{"formula": "ZrCdLi2F8", "sg": "I-4", "xc": "DFT-r2SCAN", "splitting of the top two valence bands [eV]": 0.00}
{"formula": "NbO5P", "sg": "Cc", "xc": "DFT-r2SCAN", "splitting of the top two valence bands [eV]": 0.18}
{"formula": "SrAs2O6", "sg": "P63/mcm", "xc": "DFT-r2SCAN", "splitting of the top two valence bands [eV]": 0.00}
{"formula": "In2O(PO4)", "sg": "P-1", "xc": "DFT-r2SCAN", "splitting of the top two valence bands [eV]": 0.78}
{"formula": "CaLaPTe", "sg": "R3m", "xc": "r2SCAN+rVV10", "splitting of the top two valence bands [eV]": 0.00}
{"formula": "LaBiS3", "sg": "P21/m", "xc": "r2SCAN+rVV10", "splitting of the top two valence bands [eV]": 0.48}
{"formula": "C15H13Cl2N5Zn", "sg": "C2/c", "xc": "r2SCAN+rVV10", "splitting of the top two valence bands [eV]": 0.00}
{"formula": "Ca2MgSbAs", "sg": "Cmc21", "xc": "r2SCAN+rVV10", "splitting of the top two valence bands [eV]": 0.01}
{"formula": "SnBa2S3F2", "sg": "Pnma", "xc": "DFT-r2SCAN", "splitting of the top two valence bands [eV]": 0.00}
{"formula": "Na4Ge2Se5", "sg": "P-1", "xc": "r2SCAN+rVV10", "splitting of the top two valence bands [eV]": 0.00}
{"formula": "C3H5N9O3", "sg": "P21", "xc": "r2SCAN+rVV10", "splitting of the top two valence bands [eV]": 0.00}
{"formula": "TiHSeBr", "sg": "R3m", "xc": "r2SCAN+rVV10", "splitting of the top two valence bands [eV]": 0.69}
{"formula": "Zn3P2", "sg": "Ia-3", "xc": "DFT-r2SCAN", "splitting of the top two valence bands [eV]": 0.00}
{"formula": "Ag2K2SiS4", "sg": "Fddd", "xc": "DFT-r2SCAN", "splitting of the top two valence bands [eV]": 0.10}
{"formula": "KSbPo2", "sg": "C2/c", "xc": "r2SCAN+rVV10", "splitting of the top two valence bands [eV]": 0.04}
{"formula": "KLuW2O8", "sg": "C2/c", "xc": "DFT-r2SCAN", "splitting of the top two valence bands [eV]": 0.01}
{"formula": "WMgCa2O6", "sg": "I4/m", "xc": "DFT-r2SCAN", "splitting of the top two valence bands [eV]": 0.00}
{"formula": "YAgSeS", "sg": "R-3m", "xc": "DFT-r2SCAN", "splitting of the top two valence bands [eV]": 0.01}
{"formula": "HoSmCl3", "sg": "C2/m", "xc": "r2SCAN+rVV10", "splitting of the top two valence bands [eV]": 0.16}
{"formula": "C14H24Br3CoN4", "sg": "P-1", "xc": "r2SCAN+rVV10", "splitting of the top two valence bands [eV]": 0.08}
{"formula": "MoWO6", "sg": "R3m", "xc": "DFT-r2SCAN", "splitting of the top two valence bands [eV]": 0.03}
{"formula": "Mo2Cs3O7Br", "sg": "P63/mmc", "xc": "DFT-r2SCAN", "splitting of the top two valence bands [eV]": 0.00}
{"formula": "V2TiSrO8", "sg": "C2/c", "xc": "DFT-r2SCAN", "splitting of the top two valence bands [eV]": 0.00}
{"formula": "Li3CsCl4", "sg": "Cmcm", "xc": "DFT-r2SCAN", "splitting of the top two valence bands [eV]": 0.00}
{"formula": "Ca2LiNS", "sg": "P4/mmm", "xc": "DFT-r2SCAN", "splitting of the top two valence bands [eV]": 0.00}
{"formula": "YSeO3F", "sg": "P-1", "xc": "DFT-r2SCAN", "splitting of the top two valence bands [eV]": 0.05}
{"formula": "Ca2Ba2SbAsO", "sg": "I4mm", "xc": "r2SCAN+rVV10", "splitting of the top two valence bands [eV]": 0.00}
{"formula": "In2SrS4", "sg": "Cccm", "xc": "r2SCAN+rVV10", "splitting of the top two valence bands [eV]": 0.00}
{"formula": "SnKCsSe2S", "sg": "C2/m", "xc": "r2SCAN+rVV10", "splitting of the top two valence bands [eV]": 0.05}
{"formula": "In7CsS9", "sg": "Pmmn", "xc": "r2SCAN+rVV10", "splitting of the top two valence bands [eV]": 0.00}
{"formula": "Ba3Li4Si2N6", "sg": "C2/m", "xc": "DFT-r2SCAN", "splitting of the top two valence bands [eV]": 0.01}
{"formula": "Ca2SiS4", "sg": "P21", "xc": "DFT-r2SCAN", "splitting of the top two valence bands [eV]": 0.01}